Simulation summary

PBE run on Pb2Os3La in P6/mmm finished: calculated density = 14.49 g/cm3, nearest-neighbor distance averaged over all atoms = 2.867 angstrom, lattice parameter along the a axis = 5.805 angstrom, c lattice constant = 4.413 angstrom, mean distance between the osmium site and the 8 closest atoms = 2.836 angstrom
r2SCAN run on ordered Cs0.5Li0.5NbO3 in P4/mmm finished: calculated density = 5.356 g/cm3, nearest-neighbor distance averaged over all atoms = 2.175 angstrom, lattice parameter along the a axis = 5.707 angstrom, c lattice constant = 4.015 angstrom, mean distance between the lithium site and the 12 closest atoms = 2.815 angstrom
PBE+D3(BJ) run on GaSbSeTe2 in C2/m finished: calculated density = 6.422 g/cm3, nearest-neighbor distance averaged over all atoms = 2.831 angstrom, lattice parameter along the a axis = 19.33 angstrom, lattice parameter b = 4.027 angstrom, c lattice constant = 7.035 angstrom, β (conventional cell) = 96.86 °
PBEsol run on AlLiNa2F6 in Fm-3m finished: calculated density = 3.013 g/cm3, nearest-neighbor distance averaged over all atoms = 1.992 angstrom, lattice parameter along the a axis = 7.533 angstrom, mean distance between the aluminum site and the 6 closest atoms = 1.804 angstrom
r2SCAN run on AlIn2Sb3 in C222_1 finished: calculated density = 5.190 g/cm3, nearest-neighbor distance averaged over all atoms = 2.734 angstrom, lattice parameter along the a axis = 6.431 angstrom, lattice parameter b = 19.25 angstrom, c lattice constant = 6.427 angstrom
PBEsol run on NiCo2Pd in P2_1/m finished: calculated density = 10.17 g/cm3, nearest-neighbor distance averaged over all atoms = 2.444 angstrom, lattice parameter along the a axis = 5.097 angstrom, lattice parameter b = 2.569 angstrom, c lattice constant = 7.059 angstrom, β (conventional cell) = 90.52 °
PBE+D3(BJ) run on ScSbTe3 in R3m finished: calculated density = 6.120 g/cm3, nearest-neighbor distance averaged over all atoms = 2.920 angstrom, lattice parameter along the a axis = 4.154 angstrom, c lattice constant = 29.94 angstrom, mean distance between the scandium site and the 6 closest atoms = 2.923 angstrom
PBE+D3(BJ) run on Nb2HfSnS8 in P3m1 finished: calculated density = 5.062 g/cm3, nearest-neighbor distance averaged over all atoms = 2.513 angstrom, lattice parameter along the a axis = 3.488 angstrom, c lattice constant = 23.02 angstrom, mean distance between the hafnium site and the 6 closest atoms = 2.517 angstrom